Computed values

Ta$_3$WC$_4$ in C2/m by PBE -> shortest distance from C to its first shell of neighbours 2.204 Å, longest distance from C to its first shell of neighbours 2.260 Å
Li2Cu3MnF8 in R-3m by PBE+U -> volume 12 Å³ per atom